Computed values

crystal & symmetry & system & method & sum of Hf atomic spin populations [electrons] & sum of O atomic spin populations [electrons] & sum of Ta atomic spin populations [electrons] \\
\hline
monoclinic HfO2 & P21/c & interstitial Ta, charge 0, spin 1/2, about C1 symmetry & HSE06 hybrid DFT & 0.37 & 0.26 & 0.37 \\